Computed values

amorphous In-Zn oxide (In:Zn = 1:2), Zn atom (bonded to 3 O; to 4 O without the defect; 2.21 Å from the defect) at an O vacancy holding two H (charge +2; as one H on metal and a hydroxyl; the missing O was bonded to 1 In and 3 Zn; nearest metals Zn at 1.9 Å, Zn at 2.0 Å, In at 2.2 Å, Zn at 2.2 Å and Zn at 2.8 Å)
functional: LAK on r2SCAN geometries
remark: such values missed their lab check; a learned potential made the glass
nuclear quadrupole coupling constant C_Q of ⁶⁷Zn: 56.9 MHz

amorphous Ga-Zn oxide (Ga:Zn = 1:5), Zn atom (bonded to 4 O; 3.77 Å from the defect) at interstitial H (charge -1; as H on metal; nearest metals Zn at 1.6 Å, Zn at 1.8 Å, Zn at 3.0 Å, Zn at 3.0 Å and Zn at 3.2 Å)
functional: DFT (r2SCAN)
remark: such values missed their lab check; a learned potential made the glass; usually not the lowest form at this charge
nuclear quadrupole coupling constant C_Q of ⁶⁷Zn: -16.5 MHz
electric-field-gradient (EFG) asymmetry η: 0.31

amorphous oxide of Ga and Zn in the atomic ratio 1:1, Zn atom (bonded to 4 O at 1.90 to 2.21 Å), quenched, defect-free, sample ID 5
functional: LAK on r2SCAN geometries
remark: such values missed their lab check; a learned potential made the glass
nuclear quadrupole coupling constant C_Q of ⁶⁷Zn: -23.1 MHz

amorphous phase of In-Ga-Zn-O with 2:1:3 cation stoichiometry, Zn atom (bonded to 3 O; to 4 O without the defect; 1.48 Å from the defect) at an O vacancy (charge 0; the missing O was bonded to 1 Ga and 2 Zn; nearest metals Ga at 1.4 Å, Zn at 1.5 Å, Zn at 2.1 Å, Zn at 3.1 Å and In at 3.5 Å)
functional: HSE06 on r2SCAN geometries
remark: such values missed their lab check; a learned potential made the glass; the sign means little, as η is near 1
nuclear quadrupole coupling constant C_Q of ⁶⁷Zn: -19.2 MHz